DFT results

bare Ag(111), ordered monolayer of the carboxylic acid C3H6O2 (R-COOH → RCOO* + ½ H2, R = ethyl) by BEEF-vdW on rev-vdW-DF2 geometries (remark: not checked against measurements; a small difference, which magnifies errors) -> ΔE per added molecule (3.97 → 4.63 molecules/nm², ΔE < 0 favorable) -0.1 eV, ΔE per added molecule (4.63 → 5.56 molecules/nm², ΔE < 0 favorable) 0.2 eV
bare rutile SnO2(110), ordered monolayer of the carboxylic acid C8H8O2 (R-COOH → RCOO* + H*, R = benzyl, H* on a surface anion) by r2SCAN+rVV10 on rev-vdW-DF2 geometries (remark: not checked against measurements; sensitive to the slab's thickness; a small difference, which magnifies errors) -> ΔE per added molecule (2.33 → 3.11 molecules/nm², ΔE < 0 favorable) -2.1 eV